{"compound": "Au₇Cu₂", "space_group": "P6̄2m, No. 189", "system": "substitutional Zn impurity at the Au site (Zn_Au) (12-fold site), 1 of 21 replaced", "method": "r2SCAN+rVV10", "remark": "doubtful: it includes the strain energy of another functional's geometry", "substitution energy [eV]": -0.59}
{"compound": "YScPt4Al2", "space_group": "P-6m2", "system": "Ni substituting for Al, 1 in 8", "method": "AM05", "remark": "doubtful: it includes the strain energy of another functional's geometry", "substitution energy [eV]": 1.86}
{"compound": "Au₉Ga₂Bi", "space_group": "P6/mmm, No. 191", "system": "substitutional Cd impurity at the Ga site (Cd_Ga), 1 of 6 replaced", "method": "GGA-PBEsol", "remark": "doubtful: it relaxed to a cell whose proportions differ from the given one's by over 8%", "substitution energy [eV]": 0.46}
{"compound": "Y₄Ir₂Pd", "space_group": "R3̄m, No. 166", "system": "substitutional Lu impurity at the Y site (Lu_Y) (7-fold site), 1 of 16 replaced", "method": "TM", "remark": "doubtful: it includes the strain energy of another functional's geometry", "substitution energy [eV]": -0.16}